{"formula": "Ga3Al2P4Sb", "sg": "Imm2", "xc": "GFN1-xTB (tight binding)", "remark": "without LO-TO splitting", "top zone-centre optical mode [cm⁻¹]": 404}